crystal	system	method	remark	result
H2O2 adsorbate on non-crystalline SiO2 with an areal density of 4.1 OH groups per nm²	molecular adsorption, coverage 0.69 nm⁻²	r²SCAN+rVV10	one small patch, and a learned potential made the glass; the surface is metastable, as it has a lower form	closest H···O hydrogen-bonding contact, surface O-H as donor 1.67 angstrom; largest change in O-H bond length on adsorption 0.012 angstrom; largest O-O bond length change upon adsorption -0.001 angstrom
HF adsorbed on hydroxylated α-Al2O3(0001), with 15.3 bridging OH per nm²	coverage 0.73 per nm², intact	r²SCAN+rVV10	-	minimum H-bond length, adsorbate F-H···O (H···acceptor distance) 1.38 angstrom; largest change in F-H bond length on adsorption 0.099 angstrom
MeSH adsorbed on amorphous Si3N4 with 4.3 NH2 and 4.3 NH per nm²	molecular adsorption, coverage 0.86 nm⁻²	r²SCAN+rVV10	one small patch, and a learned potential made the glass; the surface is metastable, as it has a lower form	minimum H-bond length, adsorbate S-H···N (H···acceptor distance) 1.99 angstrom; largest change in S-H bond length on adsorption 0.030 angstrom; largest change in S-C bond length on adsorption 0.003 angstrom; largest change in C-H bond length on adsorption 0.002 angstrom